Simulation summary

When a Ge-on-In substitution (site 1 of 2) in Ga3In2As5 (Cm, monoclinic) (with 16.7% germanium) is calculated with r²SCAN, the lattice parameter along the a axis is 13.65 Å, the cell length b is 4.118 Å, the c-axis lattice parameter is 10.14 Å, the average bond length at the dopant site (4 nearest neighbors) is 2.522 Å and the change in cell volume per atom is -0.396 %. In the lab, bulk ZrO2 (tetragonal, P42/nmc) shows a band gap of 5.8 eV. We ran HSE06@PBE on the (100) surface of ZrO2 (P42/nmc) (7.2 Å film) and found that its calculated bandgap energy is 5.32 eV. When Zr substituting for Th in ThBiSe (P4/nmm) (1 in 8) is calculated with GGA-PBEsol, the substitution energy is 1.75 eV. When a Ni-on-Co substitution in Al7Co (P-1, triclinic) (1 in every 4 substituted) is calculated with PET-OMat-S (machine-learned potential), the substitution energy is -0.18 eV.